Simulation summary

Q: What does r2SCAN give for Sb-doped Zn2SnO4 (P4122), 25% Sb_Sn, 3.1×10²¹ cm⁻³ (periodic array of neutral dopants, at the undoped r2SCAN lattice, site symmetry 2) (remark: not checked against measurements)?
A: The mean bond distance between the antimony atom and its first neighbours is 2.047 Å, the shortest bond length around Sb is 2.006 Å, the longest Sb nearest-neighbor bond length is 2.086 Å, the displacement of the Sb atom from its ideal lattice site is 0.00 Å and the mean radius R1 of the replaced atom's first coordination shell in the dopant-free host is 2.076 Å.